Simulation summary

Compound	Space group	Case	Theory	Remark	Result
bare GaAs(110)	-	etch step ClF3(g) → ClF (on 1 As) + 2 F (each on 1 Ga) (ClF3 breaking its Cl-F bond), 1.35 nm² cell	r2SCAN+rVV10	a lower product lies off this path; charges from the smooth valence density	Bader charge summed over all atoms from the incoming gas in the adsorbed-product configuration -1.39 e
substitutional zinc (Zn_Si) near the interface in an amorphous SiO<sub>2</sub>-on-InGaZnO<sub>4</sub> stack, both layers amorphous	-	2.1 Å from interface 2 in a-SiO<sub>2</sub>, coordinated by 4 O	TASK	one site in one model; includes a wider rearrangement of the stack; involves a charge at which the stack's own anions bond to each other; not converged with the cell's size; the same calculation in HSE06 missed its lab check	effective correlation energy U_eff at charge state 0 1.84 eV; effective correlation energy U_eff at charge state -1 0.08 eV
reaction TiCpCl3(g) + SiCl4(g) + 4 H2(g) → TiSi(s) + CpH(g) + 7 HCl(g)	-	-	rev-vdW-DF2	this method missed its lab check, putting depositions too far uphill	ZPE-uncorrected reaction energy (electronic energies only) 6.26 eV; Gibbs free energy of reaction at 200 °C and 1 bar partial pressure of each gas 4.74 eV; Gibbs free energy of reaction at 300 °C and 1 bar partial pressure of each gas 4.42 eV; Gibbs free energy of reaction at 400 °C and 1 bar partial pressure of each gas 4.10 eV
initially bare rutile SnO2(110), after adsorbing 4.7 HF per nm²	-	removal of one surface atom as SnF4(g), 1.29 nm² cell	RPBE//r2SCAN+rVV10	not checked against measurements; an upper bound; sensitive to the slab's thickness	ΔE<sub>rem</sub> (minimum over sites found, any ligands supplied by the surface) 4.58 eV
interstitial H near the interface of amorphous Al2O3 on ZnO(11-20)	-	4.2 Å into the amorphous Al2O3 from interface 2, bonded to 1 O at charge +1, bonded to 1 Al at charge -1, Fermi level at the VBM of ZnO, against H2 molecules	HISS	one site in one model; includes a wider rearrangement of the stack; not checked against measurements	formation energy for a defect charge of -1 4.36 eV
bare m-ZrO<sub>2</sub>(-111) surface	-	C atom (bonded to 2 H, C and Ga; C-C 1.53 Å, C-Ga 2.00 Å) of intact adsorbed GaEt3, 0.75 nm⁻² coverage	r2SCAN on r2SCAN+rVV10 geometries	-	Bader atomic charge q(C) in the electronic ground state -0.27 e; net Bader charge of the core-ionized carbon atom, core-hole charge included -1.11 e; adsorbate Bader electron gain in the core-hole state (overstates charge transfer) 0.14
the reactant complex of the gas-phase ligand exchange SiH2F2 + AlH3 → SiH3F + AlH2F	-	singlet	ωB97M-V//ωB97X-D3(BJ)	not checked against measurements	H<sub>rel</sub> (298 K, separated reactants as zero) -37.3 kJ/mol
interstitial H near Si<sub>3</sub>N<sub>4</sub> on polar GaN faces	-	2.3 Å from interface 1 on the GaN side, Ga-polar GaN(0001)/Si<sub>3</sub>N<sub>4</sub>, bound to 1 N in the +1 charge state and 2 Ga in the -1 state	r²SCAN	one site in one model; the same calculation in HSE06 missed its lab check	effective correlation energy U_eff at charge state 0 -1.70 eV
gaseous Ti(OEt)4	-	name: tetraethoxotitanium	binary-encounter-Bethe (BEB) theory on G0W0 levels//ωB97X-D3(BJ)	not checked against measurements	rate coefficient for ionization by electron impact (Maxwell–Boltzmann distribution, k_BT_e = 2 eV) 6.6e-16 m³/s; rate coefficient for ionization by electron impact (Maxwell–Boltzmann distribution, k_BT_e = 3 eV) 5.8e-15 m³/s; rate coefficient for ionization by electron impact (Maxwell–Boltzmann distribution, k_BT_e = 5 eV) 4.1e-14 m³/s; rate coefficient for ionization by electron impact (Maxwell–Boltzmann distribution, k_BT_e = 10 eV) 2.3e-13 m³/s
COOH* → CO<sub>2</sub>* + H* on Rh(211) already carrying 5.6 × 10¹⁴ CO/cm²	-	simulation cell of 1.07 nm² in the surface plane	rev-vdW-DF2	this method missed its lab check on clean surfaces' barriers; the barrier may be too high, as the path starts above the reactants' lowest state	forward barrier E<sub>a</sub>,fwd, referenced to the adsorbed reactant 0.97 eV; reverse E<sub>a</sub> relative to isolated adsorbed products 0.88 eV
clean (0001) surface of ruthenium	-	band of the umbrella of CH3 bonded to C (2 modes per cell) at the reacting site after the step ZnEt* → Zn* + Et* (earlier: ZnEt2 dissociates at its bond to Et), lateral cell size 1.0 nm²	rev-vdW-DF2	such values missed their lab check in r2SCAN+rVV10; the product may have lower forms	mean harmonic wavenumber weighted by IR intensity 1337 cm^-1
aqueous complex formation ([Co(H<sub>2</sub>O)<sub>6</sub>]^2+ + C<sub>5</sub>HF<sub>6</sub>O<sub>2</sub>^- = [Co(C<sub>5</sub>HF<sub>6</sub>O<sub>2</sub>)(H<sub>2</sub>O)<sub>4</sub>]^+ + 2 H<sub>2</sub>O)	-	ligand, in any protonation state: hexafluoroacetylacetonate	ωB97M-V/SMD//B3LYP-D4 with no outer waters	this method missed its lab check; the method's mean absolute error on like measurements is 9.3 log units	log10 of the complex formation constant at 25 °C 7.1; standard reaction free energy ΔG° at 25 °C -40.5 kJ/mol
reaction Al(EtCp)(CH3)* → Al(CH3)* + (EtCp)* on Al-terminated Ni2Al3(10-11)	-	-	harmonic transition-state theory on r2SCAN+rVV10//rev-vdW-DF2	the same calculation in rev-vdW-DF2 missed its lab check on barriers	log10 k<sub>b</sub> (s⁻¹ per site, unit coverages) at 300 °C 1.9
the aqueous reaction CH3C(O)OOH + SiF(OH)(GeH3)2 → CH3COOH + SiF(OH)(GeH3)(OGeH3)	-	undissociated molecules at 1 mol/L in pure water, no explicit solvent	LC-ωPBE-D3(BJ)/SMD//B3LYP-D4	checked against only a few measurements	Δ<sub>r</sub>G(25 °C) -473.2 kJ/mol
encounter complex of ScBr<sub>3</sub> and CH<sub>3</sub>C(O)OH in the gas-phase protolysis yielding Sc(CH<sub>3</sub>C(O)O)Br<sub>2</sub> and HBr	-	in the singlet electronic state	ωB97M-V//ωB97X-D3(BJ)	not checked against measurements	H<sub>rel</sub> (298 K, separated reactants as zero) -166.7 kJ/mol
hydroxylated α-cristobalite SiO<sub>2</sub>(101) (single silanols, 4.9 OH/nm²)	-	band of the O-H stretch of OH bonded to Si (mixed with the O-H stretch of weakly hydrogen-bonded OH bonded to Si; the lower in wavenumber of 2 such; one mode per cell) at the reacting site before the step La-O-H* + HfCl4 → La-O-HfCl3* + HCl (earlier: LaCp3 binds at O-H and loses Cp as CpH, then H2O replaces the grafted group's Cp with OH, releasing CpH (twice)), lateral cell size 1.6 nm²	GGA-PBEsol	such values missed their lab check in r2SCAN+rVV10; other bonds also changed, which the equation doesn't show	band position (harmonic approximation) 3644 cm^-1
reaction NiCp(NO)* → Ni(Cp)* + NO* on Ni/Si-terminated NiSi(111) precovered with 7.8 Ni per nm²	-	simulation cell of 1.16 nm² in the surface plane	RPBE//rev-vdW-DF2	-	forward barrier E<sub>a</sub>,fwd, referenced to the adsorbed reactant 0.40 eV; E<sub>a</sub>,app (from the gas-phase reactant) -1.10 eV
cubic GaSb	F-43m, cubic	fully relaxed (111)[11-2] shear deformation	r²SCAN	-	normal strain ε<sub>n</sub> across the shear plane at γ = 21% 0.2 %; normal strain ε<sub>n</sub> across the shear plane at γ = 24.5% 0.0 %; normal strain ε<sub>n</sub> across the shear plane at γ = 28% -0.2 %; normal strain ε<sub>n</sub> across the shear plane at γ = 31.5% -0.5 %; normal strain ε<sub>n</sub> across the shear plane at γ = 35% -0.9 %
fluorite CaF<sub>2</sub>	-	Br<sub>F</sub> defect, growth conditions chosen to minimise the dopant's formation energy, chemical potentials of -3.53 eV (Br) and -6.36 eV (F) referenced to the elements	r2SCAN with HSE06 band edges	the defect may not keep this charge in a larger cell; not checked against measurements	E<sub>f</sub>(q = -2, E<sub>F</sub> = E<sub>VBM</sub>) 21.61 eV
β-Si<sub>3</sub>N<sub>4</sub>(0001) (NH<sub>2</sub>: 6.0 nm⁻², NH: 6.0 nm⁻²)	-	band of the free N-H stretch of hydrogen-bonded NH2 bonded to Si (one mode per cell) at the reacting site before the step N-HfCl(NH2)2* + NH3 → N-Hf(NH2)3* + HCl (earlier: HfCl4 binds at N-H and loses Cl as HCl, then NH3 replaces the grafted group's Cl with NH2, releasing HCl (twice)), lateral cell size 1.5 nm²	r2SCAN+rVV10	such values missed their lab check in r2SCAN+rVV10	band position (harmonic approximation) 3549 cm^-1; harmonic vibrational frequency upon H-to-D isotopic substitution 2601 cm^-1
SiF<sub>3</sub>-Si(GeH<sub>3</sub>)<sub>3</sub> SiGe cluster model with its Si-Si bond oxidized by HO<sub>2</sub>⁻ in aqueous solution	-	with 3 extra water molecules treated explicitly, 1 mol L⁻¹ etchant, oxidation via a multistep mechanism	ωB97M-V/C-PCM//B3LYP-D4	this method missed its lab check; no saddle was found, so a constrained structure stands in for it	Gibbs free energy of the first transition state (Si-O bond formation) relative to the separated reactants at 25 °C 29.6 kJ/mol
non-crystalline In–Ga–Zn oxide with [In]:[Ga]:[Zn] = 3:2:1	-	O atom (bonded to 2 In and 1 Ga; 3.37 Å from the defect) at an O vacancy with one H 2.0 Å away (charge -1; as H on metal; the missing O was bonded to 3 In and 1 Ga; the metals nearest to the vacant site are Ga at 1.8 Å, In at 1.8 Å, In at 2.2 Å, In at 2.4 Å and Ga at 3.8 Å)	r²SCAN	not checked against measurements; a learned potential made the glass; it may ionize in a larger cell; metals trap two of the electrons, and in HSE06 such forms are almost never as stable as charge +1; without the cell's charged background, about 0.2 eV higher per unit of positive charge; with the core hole its sign may differ	ΔE<sub>B</sub>(O 1s, initial state) with respect to the pristine-film O average 0.34 eV; initial-state O 1s core-level shift (CLS) from the same atom's binding energy in the pristine structure -0.12 eV
gas-phase reaction Sn(CH<sub>3</sub>)F<sub>3</sub> + HF → SnF<sub>4</sub> + CH<sub>4</sub>	-	-	PBE0-D3(BJ)//ωB97X-D3(BJ)	the same calculation in ωB97M-V missed its lab check on activation energies	enthalpic barrier at 298 K from infinitely separated reactants along the singlet reaction path 112.4 kJ/mol
InGaZnO<sub>4</sub> (amorphous, low density, 5.24 g/cm³)	-	O atom (bonded to 2 In and 1 Ga; 2.99 Å from the defect) at an O vacancy (charge +2; the missing O was bonded to 1 In and 2 Ga; nearest metals Ga at 2.0 Å, In at 2.6 Å, Zn at 2.8 Å, Ga at 2.8 Å and Ga at 3.2 Å)	r²SCAN	not checked against measurements; a learned potential made the glass; includes a lasting rearrangement of the glass; without the cell's charged background, about 0.2 eV higher per unit of positive charge; with the core hole its sign may differ	ΔE<sub>B</sub>(O 1s, initial state) with respect to the pristine-film O average -0.43 eV; initial-state O 1s core-level shift (CLS) from the same atom's binding energy in the pristine structure 0.00 eV
gaseous P(NMe2)3	-	name: tris(dimethylamino)phosphine	binary-encounter-Bethe (BEB) theory on Hartree-Fock orbitals with an ωB97M-V threshold	this method missed its lab check	σ<sub>max</sub> (total electron-impact ionization) 26.4 Å²
wurtzite ZnO	-	Ni<sub>i</sub> defect, q = +2, S = 2/2, without phonon–carrier scattering, orientational average	HSE06 (partly with r2SCAN force constants) + T-matrix and Boltzmann transport	the same calculation in r2SCAN missed its lab check on dopants that give free carriers; the defect's scattering is probably a little low; leaves out scattering by the defect's spin or reorientation	phononic thermal conductivity at 300 K with 1 × 10¹⁷ defects per cubic centimeter 54.1 W/(m K); κ<sub>L</sub> at 300 K with 1 × 10¹⁸ defects/cm³ 53.6 W/(m K); phononic thermal conductivity at 300 K with 1 × 10¹⁹ defects per cubic centimetre 49.7 W/(m K); lattice thermal conductivity κ<sub>L</sub> (300 K, 1e20 defects/cm³) 33.6 W/(m K); κ<sub>lat</sub>(300 K) at a defect concentration of 1×10²¹ cm⁻³ 14.4 W/(m K)
W diffusion along the coincidence-site-lattice interface between Rh(111) and Al-terminated α-Al<sub>2</sub>O<sub>3</sub>(0001)	-	3:1 surface unit cells, twist angle 30°, in-plane strain in Al<sub>2</sub>O<sub>3</sub> of -2.2% and -2.2%	r²SCAN	this method missed its lab check; an idealized interface; the cell's two interfaces act on each other across the thin layer	activation enthalpy of diffusion in the [-101] direction, including any defect formation enthalpy 3.10 eV; activation enthalpy of diffusion in the [1-21] direction, including any defect formation enthalpy 3.10 eV; activation energy in the easiest direction minus the bulk value -1.07 eV; lowest grain-boundary diffusion activation energy relative to bulk, including the segregation energy -1.40 eV
the first intermediate in the aqueous cleavage of the Sn-O bond of SnF3-OSi(OH)3 (a cluster model of a silicate of Sn) by H2O2 (keeping its O-O bond)	-	3 further explicit waters, etchant at 1 mol/L, a path on which the metal first binds the new group; at this point: with the bond whole and a new group other than water on the metal	ωB97M-V/SMD//B3LYP-D4	-	Wiberg bond index of the Sn–O bond to the leaving group 0.55; intrinsic atomic orbital partial charge on the central tin atom 2.10 e; IAO partial charge of the leaving oxygen atom -1.04 e
pre-reaction complex of the gas-phase protolysis In(CH<sub>3</sub>O)<sub>2</sub>F + CH<sub>3</sub>OH → In(CH<sub>3</sub>O)<sub>3</sub> + HF	-	in the singlet electronic state	PW6B95-D3(BJ)//ωB97X-D3(BJ)	not checked against measurements	H<sub>rel</sub> (298 K, separated reactants as zero) -77.2 kJ/mol
the aqueous oxidation of the Al-Sb bond of AlCl2(H2O)-SbH2 (a cluster model of AlSb) by Br2	-	3 further explicit waters, etchant at 1 mol/L, one-step oxidation	r2SCAN-D4/SMD//B3LYP-D4	this method missed its lab check; includes the metal's uptake of water; the metal may hold too few waters	ΔG<sub>RC</sub> relative to isolated reactants (T = 25 °C) -10.9 kJ/mol; free energy of the product complex with respect to the isolated reactants at 25 °C -345.8 kJ/mol
the gas-phase addition Nb((CH3)3CN)(N(CH3)2)3 + BCl3 → Nb(BCl2NC(CH3)3)(N(CH3)2)3Cl	-	-	ωB97X-D3(BJ)	-	entropy of the singlet transition state for step 1 of 2 relative to the separated reactants at 298 K and 1 bar -185.7 J/(mol K); ΔZPVE (TS minus isolated reactants, singlet PES, step 1 of 2) 4.0 kJ/mol
TiSi2	Cmcm	B trapped at a vacancy of Si, the lowest of the inequivalent Si sites, B next to 2 Si and 6 Ti	r²SCAN	-	d<sub>min</sub>(B-Si) 2.07 Å; d<sub>min</sub>(B-Ti) 2.58 Å; distance from B to the nearest ideal Si lattice site (vacant) 0.31 Å